{"compound": "zincblende BP", "space_group": "F-43m, no. 216", "system": "substitutional Ca impurity at the B site (CaB)", "method": "HSE06", "remark": "not checked against measurements", "ZPL for capture of a valence-band hole (initial charge state -1) [eV]": 1.42, "E_rel (h⁺ capture at q = -1) [eV]": 0.16, "avg. phonon energy (h⁺ capture at q = -1) [meV]": 53, "S (Huang–Rhys, lower bound) for h⁺ capture at q = -1": 3.1, "classical activation energy for non-radiative capture of a hole by the defect with charge -1 [eV]": 2.40, "free-to-bound emission peak (radiative hole capture, initial q = -1) [eV]": 1.25}
{"compound": "Al8SbAs7", "space_group": "F-43m", "system": "interstitial Ti, an ordered alloy", "method": "DD-RSH-CAM", "remark": "a lower state may be missing; this method missed its lab check on levels", "zero-phonon transition energy for electron capture by the q = +2 defect [eV]": 1.00, "Franck-Condon shift dFC for capture of an electron by a center of charge +2 [eV]": 0.14, "mean phonon energy ħω for electron capture at q = +2 [meV]": 41, "lower limit of the Huang-Rhys parameter for electron capture at q = +2": 3.4, "classical barrier for nonradiative electron capture in the +2 charge state [eV]": 1.37, "emission peak energy for radiative electron capture in charge state +2 [eV]": 0.87}
{"compound": "c-BN", "system": "substitutional Ce impurity at the B site (CeB)", "method": "DD-RSH-CAM", "remark": "not converged with the cell's size; not checked against measurements", "ZPL for capture of a valence-band hole (initial charge state 0) [eV]": 4.21, "E_rel (h⁺ capture at q = 0) [eV]": 0.49, "avg. phonon energy (h⁺ capture at q = 0) [meV]": 136, "S (Huang–Rhys, lower bound) for h⁺ capture at q = 0": 3.6, "classical activation energy for non-radiative capture of a hole by the defect with charge 0 [eV]": 6.99, "free-to-bound emission peak (radiative hole capture, initial q = 0) [eV]": 3.71}
{"compound": "tetragonal ZrO2", "system": "substitutional Be impurity at the Zr site (BeZr)", "method": "DD-RSH-CAM", "zero-phonon transition energy for electron capture by the q = +3 defect [eV]": 4.44, "Franck-Condon shift dFC for capture of an electron by a center of charge +3 [eV]": 1.78, "mean phonon energy ħω for electron capture at q = +3 [meV]": 86, "lower limit of the Huang-Rhys parameter for electron capture at q = +3": 20.6, "classical barrier for nonradiative electron capture in the +3 charge state [eV]": 0.99, "emission peak energy for radiative electron capture in charge state +3 [eV]": 2.65}